DFT results

Calculations on substitutional Nb on the Si site at the 90° Shockley partial dislocation in silicon in Fd-3m (Burgers vector 1/6⟨112⟩, line along ⟨110⟩, glide plane (111), core structure: glide set, with the single-period reconstruction, one defect per 15.4 Å of line) with dielectric-dependent r²SCAN hybrid on r²SCAN geometries (remark: the same calculation in r2SCAN missed its lab check) yield a binding energy to the dislocation (positive if they attract, charge 0) of 1.88 eV. With HSE06 on r²SCAN geometries, we obtain for substitutional Cr on the Ga site at the As core of the Lomer edge dislocation in gallium arsenide in F-43m (Burgers vector 1/2⟨110⟩, line along ⟨110⟩, glide plane (001), core structure: 5/7 ring, one defect per 16.0 Å of line) (remark: the same calculation in r2SCAN missed its lab check in Si; may be much too strong, as the cell's other dislocations add to the shear; includes the potential of a charged line, which depends on the cell; the crystal between the cell's cores is strongly sheared) a binding energy to the dislocation (positive if they attract, charge -1) of 1.26 eV. Calculations on In-core 90° Shockley partial with In on the P site, in indium phosphide in F-43m (Burgers vector 1/6⟨112⟩, line along ⟨110⟩, glide plane (111), core structure: glide set, with the double-period reconstruction, one defect per 16.7 Å of line) with DFT (r2SCAN) (remark: this method missed its lab check in Si) yield a binding energy to the dislocation (positive if they attract, charge 0) of 1.87 eV and a binding energy to the dislocation (positive if they attract, charge +1) of 1.98 eV. Calculations on N substituting for Si at the Si core of an intrinsic (vacancy-type) Frank partial in silicon carbide in P63mc (polytype 4H, Burgers vector b = 1/4[0001], line sense ⟨11-20⟩, fault lying in (0001), best core structure located, defects 12.3 Å apart along the core) with DFT (r2SCAN) (remark: this method missed its lab check in Si; the core shifts or is rebuilt, so it depends on the defects' spacing) yield a binding energy to the dislocation (positive if they attract, Fermi level 0.57 eV above the valence band) of 5.71 eV and a binding energy to the dislocation (positive if they attract, Fermi level 1.74 eV above the valence band) of 5.81 eV. Calculations on interstitial Ni at the core of the pure-edge Lomer dislocation with Ga core atoms in gallium phosphide in F-43m (Burgers vector 1/2⟨110⟩, line along ⟨110⟩, glide plane (001), core structure: 5/7 ring, one defect per 15.4 Å of line) with DFT (r2SCAN) (remark: this method missed its lab check in Si; the crystal between the cell's cores is strongly sheared) yield a binding energy to the dislocation (positive if they attract, charge 0) of 0.70 eV.